We ran r2SCAN+rVV10 on Nb3SI3Br4 (P3m1, #156) and found that its volume is 27.9 Å³/atom.
When Sr2NbWN5 (Cmc2_1, #36) is calculated with r2SCAN, the volume is 15.1 Å³/atom.